Computed values

With CCSD(T) with measured sublimation enthalpies and rev-vdW-DF2's formation energy of the solid, we obtain for the reaction 2 NiCp(NO)(g) + 3 Al(CH3)3(g) → Ni2Al3(s) + 2 CpH(g) + HCN(g) + 2 CO(g) + 1/2 N2(g) + 6 CH4(g) a ΔrH(298 K) of -7.22 eV.